- homogeneous gas reaction SiH2Cl2 + F → SiHCl2 + HF (abstraction by F): ωB97X-D3(BJ) new F–H bond length in the second product 0.93 Å, Mayer's bond order for the new fluorine-hydrogen bond in the second-listed product 0.97, net charge on F in the second product from Hirshfeld population analysis -0.22 e
- homogeneous gas reaction B(CH3)3 + F → B(CH2)(CH3)2 + HF (abstraction by F): ωB97X-D3(BJ) new F–H bond length in the second product 0.93 Å, Mayer's bond order for the new fluorine-hydrogen bond in the second-listed product 0.97, net charge on F in the second product from Hirshfeld population analysis -0.22 e